DFT results

pristine p(2×2)-reconstructed Ge(100) with buckled dimers, Cl atom (bonded to Ta; Cl-Ta 2.33 Å; one of 3 alike) of intact adsorbed TaCl5, θ = 0.78 nm⁻²; r2SCAN on r2SCAN+rVV10 geometries (remark: less sure, as electrons probably drifted into a level that the hole pulls down); Bader charge of Cl (with the core hole, counting its charge): 0.04 e; adsorbate's gain of Bader electrons with the core hole (which overstates the charge transfer): 0.29
O-substituted 2H-MoSe<sub>2</sub> (P63/mmc, 6.25% of the Se sublattice, 2.0×10²¹ dopants/cm³), layered bulk, neutral dopants in a periodic supercell, undoped r2SCAN+rVV10 lattice parameters, without SOC; LAK on r2SCAN+rVV10 geometries (remark: the same calculation in HSE06 missed its lab check; other states lie between the host-like edges); calculated change in the band gap on doping (between the host-like band edges): -0.062 eV
palladium (space group Fm-3m), migration of the Ar interstitial, Ar on a Pd site with the Pd atom pushed out at rest, highest saddle for 3D diffusion, Ar coordinated by 6 Pd, host Pd displaced from lattice sites; DFT-r2SCAN (remark: run without spin, though r2SCAN would give the crystal moments); shortest Ar-Pd distance: 2.23 Å; distance of Ar from the nearest ideal Pd site (a vacated one): 1.42 Å; length of Ar's hop: 1.38 Å
Si-O bond-breaking step in wet etching of low-k SiCOH (modeled by the Si(CH<sub>3</sub>)(OH)<sub>2</sub>-OSiH<sub>3</sub> cluster) by aqueous OH⁻, 2 extra explicit H2O, [etchant] = 1 M, associative pathway; ωB97M-V/SMD//B3LYP-D4 (remark: this method missed its lab check); electronic energy of the reactant complex relative to the separated reactants: -79.8 kJ/mol; electronic energy of the first transition state relative to the separated reactants (Si-O forms): -27.6 kJ/mol; electronic energy of the intermediate relative to the separated reactants (adduct): -56.7 kJ/mol; electronic energy of the second transition state relative to the separated reactants (Si-O breaks): -45.7 kJ/mol; electronic energy of the product complex relative to the separated reactants: -90.5 kJ/mol
amorphous SiO2 with 4.1 OH per nm², reaction O-H* + MgCp2 → O-Mg(C5H5)* + CpH (first ligand exchange), 1.45 nm² cell; HSE06-D3(BJ)//r2SCAN+rVV10 (remark: one patch of a glass that a learned potential made; the reference surface relaxed to a lower form); calculated gap of the thin slab with its surface states (before the step): 7.28 eV; highest occupied level of the slab (before the step, relative to vacuum): -8.86 eV; lowest unoccupied level of the slab (before the step, relative to vacuum): -1.57 eV; calculated gap of the thin slab with its surface states (at the transition state): 4.60 eV; calculated gap of the thin slab with its surface states (after the step, with any gaseous product gone): 4.87 eV; highest occupied level of the slab (after the step, with any gaseous product gone, relative to vacuum): -6.36 eV
substitutional F at the O site in a-InGaZnO with In:Ga:Zn = 2:1:3, in place of an O atom that had two Zn neighbors at 1.85 and 2.10 Å and one In neighbor at 2.15 Å; DFT-HSE06 (remark: a learned potential made the glass; not checked against measurements; one site in one model); Fermi level, counted upwards from the conduction band minimum, at which the ion takes two electrons and parts into a neutral O vacancy and a distant ion (charge +1): 0.77 eV
the gas-phase reaction Pt(CH3)3Cp → Pt(CH3)2Cp + CH3; a collision-limit estimate on r2SCAN-D4//PBE0-D3(BJ) with Lindemann falloff (remark: not checked against measurements); log10 of an upper bound on the rate constant in s⁻¹ (300 °C, in 100 Pa of N2): 0.5
baddeleyite-type hafnium oxide, La-for-Hf substitution paired with a F-for-O substitution (LaHf–FO), charge -1, spin 1/2, on the O site with 3 Hf at a mean 2.08 Å, about C1 symmetry, nucleus: Hf with 7 O at 2.04 to 2.25 Å, 5.62 Å from the atom with the most spin; r2SCAN on HSE06 geometries (remark: this charge is never the stable one); net spin on the atom (in its Voronoi cell): 0.012 electrons
reaction AlH(Cp)* → Al(Cp)* + H* on Al/Cu-terminated η2-CuAl(001) (axes b < c < a); harmonic transition-state theory on RPBE//rev-vdW-DF2; log10 of the forward rate constant in s⁻¹ (200 °C): 10.6; log10 of the forward rate constant in s⁻¹ (300 °C): 11.1; log10 of the forward rate constant in s⁻¹ (400 °C): 11.3; log10 of the backward rate constant in s⁻¹ (300 °C, per site at unit coverages): 11.2
Ni(111) at a terrace loading of 1.2 Br/nm², etch step *NiBr + *Br → NiBr2(g) (the Ni is an adatom, and takes Br from the terrace), lateral cell area of 0.83 nm²; r2SCAN+rVV10 (remark: not checked against measurements); reaction energy (to the adsorbed products, before desorption): -0.10 eV
tetragonal HfO<sub>2</sub>:Ce (P42/nmc, Ce at 12.5% of cations), +2% biaxial strain relative to the polar phase's (001) plane, lowest-energy orientation for this phase, one Hf<sub>28</sub>Ce<sub>4</sub>O<sub>64</sub> SQS cell; DFT (LDA) (remark: the same calculation in r2SCAN+rVV10 missed its lab check; the tetragonal cell is distorted, and is tetragonal only on average); energy relative to the polar Pca21 film: 2.6 meV per formula unit
amorphous InGaZnO<sub>4</sub> with 6.9 OH/nm², band of the W-F stretch of F bonded to W (the higher in wavenumber of 2 such; one mode per cell) at the reacting site after the step O-H* + O-WF5* → (O)2WF4* + HF (earlier: WF6 binds at O-H and loses F as HF), lateral cell size 1.2 nm²; DFT-PBEsol (remark: one small patch, and a learned potential made the glass; the product may have lower forms); mean length of the stretching bonds: 1.856 Å